First-principles data

Crystal; Space group; Method; Result
AuLaS₂; Pc, no. 7; r2SCAN; "lattice parameter along the a axis 4.491 Å; lattice parameter c 7.085 Å; D_calc 5.846 g/cm^3; avg. NN distance rNN 2.572 Å; conventional unit cell angle β 128.8 °"
Ag₃Pt; Pm3̄m, no. 221; r2SCAN; E_form -0.02 eV/atom